The reaction C2H2(g) → C2H2* (addition to dangling bonds; one C atom bonds to each site) at two top atoms that surface each other across a trough (bare Si and bare Si) on otherwise H-covered Si(110) (1.25 nm² cell) was studied in HSE06-D3(BJ)//r2SCAN+rVV10 (remark: not checked against measurements), where its ΔE_ads before reaction (negative if bound) equals -0.21 eV and its reaction energy ΔE, separated reactants → product equals -3.10 eV. A vacancy of Al next to a vacancy of O in theta-Al2O3 (C2/m) (charge +1, spin 1, on the Al site with 4 O at a mean 1.77 Å and the O site with 3 Al at a mean 1.83 Å, about C1 symmetry, nucleus: Al with 6 O at 1.82 to 1.95 Å, part of the defect, 3.57 Å from the atom with the most spin) was studied in DD-PBE0 on HSE06 geometries, where its e²qQ/h of ²⁷Al equals 5.98 MHz and its site spin magnetisation (Voronoi-cell integration) equals -0.011 electrons. Within r2SCAN, the surface vacancy on fcc Al(331) (unreconstructed surface) (remark: this method missed its lab check on pure metals' adatoms) is found to have an energy barrier to migration parallel to [1̄10] of 0.63 eV, an E_f + E_m for diffusion parallel to [1̄10] of 0.83 eV, an E_m⊥, migration barrier perpendicular to the [1̄10] direction of 1.34 eV and an E_act for diffusion across [1̄10] (formation energy + hopping barrier) of 1.54 eV. the gas-phase dissociative ionization e⁻ + SOF2 → SF2 + O⁺ + 2 e⁻ was studied in ωB97M-V//ωB97X-D3(BJ) (remark: not checked against measurements), where its 0 K thermochemical threshold energy equals 19.28 eV. the reactant complex of the gas-phase ligand exchange Ru(EtCp)2 + AlH3 → RuH(EtCp) + AlH2(EtCp) (singlet) was studied in PW6B95-D3(BJ)//ωB97X-D3(BJ) (remark: not checked against measurements), where its enthalpy at 298 K with respect to the infinitely separated reactants equals -45.1 kJ/mol. the gas-phase ion-pair formation e⁻ + Pt(MeCp) → Pt⁻ + MeCp⁺ + e⁻ was studied in PBE0-D3(BJ)//ωB97X-D3(BJ) (remark: not checked against measurements; a ground state's spin is unsure), where its 0 K thermochemical threshold energy equals 8.63 eV. The removal of one surface atom as RuO2F2(g) on (0001) surface of ruthenium with a quarter monolayer of oxygen in a (2×2) array of hcp hollows, following uptake of 15.9 fluorine atoms per square nanometer (simulation cell with a 1.01 nm² cross-section parallel to the surface) was studied in r2SCAN+rVV10 (remark: not checked against measurements; a rebuilt layer, which a real surface needn't reach; an upper bound), where its removal energy of the most easily removed site found, with surface species providing any ligands equals 3.78 eV. Within binary-encounter-Bethe (BEB) theory on Hartree-Fock orbitals with an ωB97M-V threshold, gaseous Ga(CH2tBu)Cl2 (name: dichloro(neopentyl)gallium) (remark: not checked against measurements) is found to have a k_ion (Maxwellian electrons, k_BT = 2 eV) of 2.8e-16 m³/s, a k_ion (Maxwellian electrons, k_BT = 3 eV) of 3e-15 m³/s, a k_ion (Maxwellian electrons, k_BT = 5 eV) of 2.3e-14 m³/s and a k_ion (Maxwellian electrons, k_BT = 10 eV) of 1.4e-13 m³/s. interstitial H near the interface of Al2O3 on As-terminated In0.5Ga0.5As(001) (As-terminated lower (001) surface of In₀.₅Ga₀.₅As adjoining Al₂O₃ (interface 2), 1.6 Å into In₀.₅Ga₀.₅As, attached to 1 As when the charge is +1 and 1 As when it is -1) was studied in HSE06 (remark: one site in one model; this method missed its lab check), where its one third of the trace of the 27Al hyperfine tensor A, atom with the most spin, charge state 0 equals 504.1 MHz. the reaction Ti(cyclo[CCHCHCHCH])(N(CH3)2)3* → Ti(N(CH3)2)3* + cyclo[CCHCHCHCH]* on N/Ti-terminated TiN(100) was studied in harmonic transition-state theory on rev-vdW-DF2 (remark: this method missed its lab check on barriers; no saddle, and the path may rise further), where its log10 of the forward rate constant in s⁻¹ at 200 °C equals 3.9, its log10 of the forward rate constant in s⁻¹ at 300 °C equals 5.5, its log10 of the forward rate constant in s⁻¹ at 400 °C equals 6.5 and its base-10 logarithm of the per-site reverse rate constant in s⁻¹ at 300 °C and unit coverages equals 12.5. Within transition-state theory on rev-vdW-DF2//r2SCAN+rVV10, the ligand transfer Cl* + Al(CH3)3 → CH3* + AlCl(CH3)2, which hands CH3 to a top Hf atom (originally bonded to 4 O and 3 Cl) on chlorinated m-HfO₂(1̄11) with 9.2 Cl/nm² (simulation cell with a 1.31 nm² cross-section parallel to the surface) (remark: r2SCAN+rVV10 missed its lab check on barriers; a lower path may exist; includes the strain of a crowded layer) is found to have a log10 of the rate of passing over the activation barrier in s⁻¹ per available site, gas reactant at 1 Torr, 150 °C of -11.6, a log10 of the rate of passing over the activation barrier in s⁻¹ per available site, gas reactant at 1 Torr, 250 °C of -9.6, a log10 of the rate of passing over the activation barrier in s⁻¹ per available site, gas reactant at 1 Torr, 350 °C of -8.2, a log10 of the first-order rate constant in s⁻¹ for reaction of the adsorbed reactant at 150 °C of -4.8, a log10 of the first-order rate constant in s⁻¹ for reaction of the adsorbed reactant at 250 °C of -1.8 and a log10 of the first-order rate constant in s⁻¹ for reaction of the adsorbed reactant at 350 °C of 0.2. Within PBE0-D3(BJ)/SMD//B3LYP-D4, the aqueous cleavage of the Si-O bond of Si(CH3)3-OSiH3 (a cluster model of a low-k organosilicate) by H2SO4 (3 further explicit waters, etchant at 1 mol/L, its parts already together, direct path with no adduct) (remark: this method missed its lab check; the change with temperature is unreliable) is found to have a log10 of the per-bond transition state theory rate in s⁻¹ at 80 °C with 1 M preformed etchant complex of -3.1 and a log10 of the per-bond transition state theory rate in s⁻¹ at 160 °C with 1 M preformed etchant complex of -1.6. breakdown of W(C₂H₄)F₅ already adsorbed on tungsten (110) into WF₅* and C₂H₄* was studied in harmonic transition-state theory on rev-vdW-DF2 (remark: this method missed its lab check on barriers; a bond is so stretched that an adsorbate may be little more than its pieces; the saddle is mainly another motion than the bond's breaking), where its log10 of the forward rate constant in s⁻¹ at 200 °C equals 10.8, its log10 of the forward rate constant in s⁻¹ at 300 °C equals 11.1 and its log10 of the forward rate constant in s⁻¹ at 400 °C equals 11.4. Within r2SCAN, Si_Hf in a stack of (010)-oriented m-HfO₂ between (001)-oriented TiN electrodes with an O excess of 7.5 nm⁻² (N = 9.4×10¹³ cm⁻², m-HfO₂ site coordinated to 7 O, 3.4 Å from the electrode's outermost plane at interface 1) (remark: one site in one model; the defect moves or rebonds away from this site; includes a wider rearrangement of the stack; another form of the defect shifts it differently; only its sign was checked against measurements) is found to have an electron Schottky barrier shift (positive if the effective work function rises) of -0.14 eV. Within scalar-relativistic r2SCAN, a two-atom system of uncharged Ti and Y in free space (lowest electronic state found, unrestricted calculation) is found to have a total spin squared ⟨S²⟩ at an interatomic distance of 0.25 Å of 0.76, a total spin squared ⟨S²⟩ at an interatomic distance of 0.3 Å of 3.76, a total spin squared ⟨S²⟩ at an interatomic distance of 0.35 Å of 3.76, a total spin squared ⟨S²⟩ at an interatomic distance of 0.4 Å of 3.76, a total spin squared ⟨S²⟩ at an interatomic distance of 0.45 Å of 3.76 and a total spin squared ⟨S²⟩ at an interatomic distance of 0.5 Å of 0.77. Hf₀.₅Zr₀.₅O₂:Ga (Pca2₁, 6.25% cation-site substitution, 1.56% of O sites vacant for charge balance) (coherent with the (111) plane of the polar phase at +2% biaxial strain, in its own most stable orientation, one SQS supercell (Hf₁₅Zr₁₅Ga₂O₆₃)) was studied in HSE06 on r2SCAN+rVV10 geometries (remark: not checked against measurements), where its HOMO energy relative to the polar Pca2_1 film, anion-aligned equals 0.00 eV and its E_CBM − E_CBM(polar Pca21 film), aligned at the anions equals 0.00 eV. Mg substituting for Al in w-AlN (charge 0, spin 1/2, about C3v symmetry, nucleus: N with 3 Al at 1.84 to 1.88 Å and 1 Mg at 1.99 Å, 3.33 Å from the atom with the most spin, mean of 3 alike) was studied in r2SCAN on HSE06 geometries, where its site spin magnetisation (Voronoi-cell integration) equals 0.046 electrons. CH₃CH₂CH₂CH* → CH₃CH₂CH₂C* + H* on the Al-terminated RuAl(100) surface was studied in optB88-vdW//rev-vdW-DF2 (remark: not checked against measurements), where its ΔE_r (each adsorbed species calculated separately) equals 0.74 eV. Within LAK on r2SCAN geometries, InP (F-43m) with C on 3.7% of the In sites (7.3×10²⁰ cm⁻³) (periodic array of neutral dopants, at the undoped r2SCAN+rVV10 lattice, site symmetry 3m, no spin-orbit coupling) (remark: not checked against measurements; another form is close in energy, and other methods may prefer it) is found to have a doping-induced valence band edge shift (aligned at the host cores) of 0.047 eV, an unfolded spectral weight of the valence band maximum of 77 %, a percentage contribution of carbon to the valence band maximum (VBM) of 2.4 % and a valence band edge spin splitting (minority minus majority) of -0.098 eV. Within r2SCAN+rVV10, β-Si₃N₄(0001) with 6.0 NH₂ and 6.0 NH per nm², after replacing 0.7 NH₂ per nm² by F (simulation cell with a 1.50 nm² cross-section parallel to the surface) (remark: from a provisional projection) is found to have an ICOHP(F-Si), mean for added F bonded to 1 Si of -8.54 eV and an ICOBI-derived mean bond order of F–Si bonds formed by added F having 1 Si in the first coordination shell of 0.62. the antipolar Pbca phase of ZrO₂ with 6.25% Ce substitution on the cation sublattice (coherent with the (001) plane of the polar phase at -3% biaxial strain, in its own most stable orientation, one SQS supercell (Zr₃₀Ce₂O₆₄)) was studied in r2SCAN+rVV10 (remark: not checked against measurements), where its total energy relative to the ferroelectric orthorhombic (Pca2_1) film equals -82.9 meV per formula unit. Within rev-vdW-DF2, RhCl2 adsorbed on Rh(211) precovered with 5.6 CO per nm² (1.07 nm² cell) is found to have a nearest-neighbor distance from adsorbate Rh to surface Rh of 2.61 Å, a closest Cl(ads)–Rh(surf) contact of 2.40 Å and a r(Rh–Cl) within the adsorbate of 2.42 Å. wurtzite GaN with Mg on 8.33% of the cation sites and Hf on 8.33% of the cation sites (stress-free, one quasi-random Ga40Mg4Hf4N48 cell) was studied in r2SCAN+rVV10, where its Ga effective coordination number equals 4.0, its mean Ga bond length equals 1.949 Å, its Mg effective coordination number equals 4.0, its mean Mg bond length equals 2.057 Å, its Hf effective coordination number equals 4.0 and its mean Hf bond length equals 2.040 Å. Within rev-vdW-DF2, the reaction Ti(N(CH3)2)3Cp(g) + 2 SiH2Cl2(g) → TiSi2(s) + CpH(g) + 3 CH3NCH2(g) + H2(g) + 4 HCl(g) (remark: this method missed its lab check, putting depositions too far uphill) is found to have a reaction energy (electronic) of 7.06 eV, a Gibbs free energy of reaction at 200 °C and 1 bar partial pressure of each gas of 2.49 eV, a Gibbs free energy of reaction at 300 °C and 1 bar partial pressure of each gas of 1.65 eV and a Gibbs free energy of reaction at 400 °C and 1 bar partial pressure of each gas of 0.81 eV.